First-principles data

Task: estimate the PBEsol result for SrCuGe3 (I4mm, tetragonal) (at the lattice parameters of SrPtGe3).
Answer: minimum optical phonon frequency ω_min at the Γ point (imaginary modes negative) 90.84 cm-1

Task: estimate the PET-MAD-S 1.6 (machine-learned potential) result for CaMgGa3 (I-4m2, tetragonal).
Answer: elastic tensor component C44 36.43 GPa, Poisson's ratio (Voigt–Reuss–Hill average) 0.228, polycrystalline longitudinal sound velocity 4.732 km/s, transverse sound velocity v_t of the polycrystalline aggregate 2.808 km/s and elastic-constant Debye temperature T_D 337.5 K

Task: estimate the HSE06 result for Zn4InGaO7 (P63/mmc, hexagonal) (biaxial ε_∥ = +1.2%, (0001) plane).
Answer: computed direct gap E_g,dir 2.756 eV

Task: estimate the QSGW result for ZrSiC2 (P3m1, trigonal) (biaxial ε_∥ = +2.4%, (0001) plane).
Answer: computed direct gap E_g,dir 1.566 eV

Task: estimate the PBEsol result for NaLiS (F-43m, cubic).
Answer: electron effective mass 0.33 m0

Task: estimate the MACE-MPA-0 (machine-learned potential) result for Ag2O3 (Fdd2, orthorhombic).
Answer: minimum optical phonon frequency ω_min at the Γ point (imaginary modes negative) 78.03 cm-1

Task: estimate the PBEsol result for Mg3BN3 (P4/mmm, tetragonal) (under uniaxial strain of -1% in the [001] direction) (remark: doubtful: the gap is so narrow that the bands may be crossed or inverted).
Answer: computed direct gap E_g,dir 0.310 eV

Task: estimate the PBEsol result for Mo2Co3Ni (P-6m2, hexagonal) (remark: doubtful).
Answer: average volume per atom 12 Å³/atom

Task: estimate the mTASK result for NaInGeF6 (P312, trigonal).
Answer: computed direct gap E_g,dir 6.231 eV

Task: estimate the PET-OMat-S (machine-learned potential) result for Sr2Bi3 (Immm, orthorhombic) (at the lattice parameters of Ba2Bi3) (remark: without LO-TO splitting).
Answer: highest-frequency Γ mode without LO–TO splitting 97 cm-1

Task: estimate the MACE-MPA-0 (machine-learned potential) result for W4AlC (I422, tetragonal) (remark: doubtful: the cell and its end members may not have kept one structure).
Answer: W2Al–W2C mixing energy (I4/mcm endmembers as reference) 218.6 meV atom⁻¹

Task: estimate the r²SCAN result for CdZnGe2Sb4 (I-4, tetragonal).
Answer: average volume per atom 30 Å³/atom

Task: estimate the r2SCAN+D3(BJ) result for MoW2N6 (C222, orthorhombic) (at p = 1 GPa) (remark: doubtful).
Answer: mean electronic dielectric constant ε_∞ 10.03 and long-wavelength refractive index n_∞ averaged over polarisation directions 3.167

Task: estimate the PBEsol result for CaAl2Si2-type BaMg2As2 (P-3m1).
Answer: average volume per atom 26 Å³/atom

Task: estimate the HSE06 result for CaIrGe2 (R-3m, rhombohedral).
Answer: enthalpy of formation -0.5 eV per atom

Q: What does HSE06 give for Co2IrAl3 (P4/mmm, tetragonal)?
A: The enthalpy of formation is -0.7 eV per atom.

Q: What does LDA give for Mg2Ge2P3Sb (C2, monoclinic) (remark: doubtful: it includes the strain energy of another functional's geometry)?
A: The enthalpy of formation is -0.2 eV per atom.

Task: estimate the BEEF-vdW result for Ti7Ge (Pm-3, cubic).
Answer: average volume per atom 17 Å³/atom

Task: estimate the r2SCAN+rVV10 result for CaNiF6 (R-3) (+4.5% uniaxial strain along [1-100], other dimensions held).
Answer: computed E_gap 2.3 eV

Q: What does LDA give for Cu3Al3Se4S2 (Cm, monoclinic)?
A: The average volume per atom is 20 Å³/atom.

Task: estimate the LDA result for B3PAsSb (Cm, monoclinic).
Answer: electron effective mass 0.30 m0

Q: What does r²SCAN give for Co2FeSn3 (Cmmm) (remark: not the ground state; doubtful: it relaxed to a cell whose proportions differ from the given one's by over 8%)?
A: The magnetic moment is 0.7 μ_B/atom.

Task: estimate the DSH result for Cu4TiTe4 (I-42m) (at 2 GPa).
Answer: computed E_gap 1.8 eV

Q: What does PBEsol give for NbVMo2 (Imm2)?
A: The minimum optical phonon frequency ω_min at the Γ point (imaginary modes negative) is 194.9 cm-1, the EPC constant λ is 0.305 and the mean free path of electrons at 300 K is 11.80 nm.